Computed values

r²SCAN predicts that Cu2Al3 in P-3m1 (remark: not checked against measurements) has a bulk Sharvin conductance per unit area in the [0001] direction at 300 K of 0.532 ×10¹⁵ S/m².
RPBE on rescaled r2SCAN geometries predicts that intermetallic Al3Hf in I4/mmm, #139 (D0_22 structure) (remark: not checked against measurements) has a bulk Sharvin conductance per unit area in the [1-1-1] direction at 300 K of 0.474 ×10¹⁵ S/m².
PBEsol + non-self-consistent spin-orbit coupling on rescaled r2SCAN geometries predicts that intermetallic OsAl in Pm-3m, #221 (remark: not checked against measurements) has a bulk Sharvin conductance per unit area in the [110] direction at 300 K of 1.25 ×10¹⁵ S/m².